Computed values

Q: What does r2SCAN+U give for Li2UF6 (space group P-31m)?
A: The electrons per atom (filled shells, U 6d) is 1.1, the band centre from the valence band top (filled shells, U 6d) is -5.72 eV, the electrons per atom (filled shells, U 5f) is 2.6, the band centre from the valence band top (filled shells, U 5f) is -1.15 eV, the electrons per atom (filled shells, F 2p) is 5.6 and the band centre from the valence band top (filled shells, F 2p) is -4.84 eV.

Task: estimate the r2SCAN+rVV10 result for C12H16O2 (space group P-1).
Answer: electrons per atom (filled shells, C 2p) 2.8, band centre from the valence band top (filled shells, C 2p) -4.57 eV, electrons per atom (filled shells, H 1s) 0.7, band centre from the valence band top (filled shells, H 1s) -4.93 eV, electrons per atom (filled shells, O 2p) 4.6 and band centre from the valence band top (filled shells, O 2p) -3.51 eV

Q: What does DFT-r2SCAN give for CrPd12Al3 (space group P4/mmm)?
A: The electrons per atom (filled shells, Cr 3d) is 4.8, the band centre from the Fermi level (filled shells, Cr 3d) is -1.85 eV, the electrons per atom (filled shells, Pd 4d) is 9.3, the band centre from the Fermi level (filled shells, Pd 4d) is -2.85 eV, the electrons per atom (filled shells, Al 3p) is 1.9 and the band centre from the Fermi level (filled shells, Al 3p) is -3.93 eV.

Task: estimate the DFT-r2SCAN result for TiRuGe (space group Ima2).
Answer: electrons per atom (filled shells, Ge 4p) 3.0 and band centre from the Fermi level (filled shells, Ge 4p) -3.84 eV

Task: estimate the r2SCAN+rVV10 result for C9H16B10O (space group P-1).
Answer: electrons per atom (filled shells, O 2p) 4.6 and band centre from the valence band top (filled shells, O 2p) -5.02 eV

Task: estimate the r2SCAN+rVV10 result for β-copper(II) phosphinate.
Answer: electrons per atom (filled shells, O 2p) 5.0 and band centre from the valence band top (filled shells, O 2p) -3.44 eV

Task: estimate the r2SCAN+rVV10 result for C14H10N2OS (space group Pc).
Answer: electrons per atom (filled shells, N 2p) 3.5, band centre from the valence band top (filled shells, N 2p) -4.07 eV, electrons per atom (filled shells, S 3p) 3.9 and band centre from the valence band top (filled shells, S 3p) -3.47 eV

Q: What does DFT-r2SCAN give for LaCeBe26 (space group F432)?
A: The electrons per atom (filled shells, La 5d) is 2.2, the band centre from the Fermi level (filled shells, La 5d) is -2.52 eV, the electrons per atom (filled shells, La 4f) is 0.1, the band centre from the Fermi level (filled shells, La 4f) is -2.09 eV, the electrons per atom (filled shells, Ce 5d) is 2.3 and the band centre from the Fermi level (filled shells, Ce 5d) is -2.50 eV.